Simulation summary

## Tb2AlGe3 (Pnma)
r2SCAN meta-GGA results
formation energy: -0.73 eV per atom

## HfZrTiNi3PdAs4 (Pm)
r2SCAN meta-GGA results
mean Bader charge (Hf): 1.65 e
mean Bader charge (Zr): 1.68 e
mean Bader charge (Ti): 1.43 e
mean Bader charge (Ni): -0.21 e
mean Bader charge (Pd): -0.46 e
mean Bader charge (As): -0.92 e